r2SCAN meta-GGA gives Mn3Fe4Co in R-3m a volume of 12.9 Å³ per atom.
r2SCAN meta-GGA predicts that VMo3 in R-3m, rhombohedral (no spin) has a volume of 15.0 Å³ per atom.
r2SCANh predicts that CsAs3O4Cl2 in P1, triclinic has a signed distance to the hull of all other phases (positive above) of 35 meV atom⁻¹.
Experiment gives FeVO4 (P-1) a formation enthalpy of -277.72 kcal/mol (298 K). r2SCAN+U gives FeVO4 in Pnma an E_form of -2.06 eV per atom.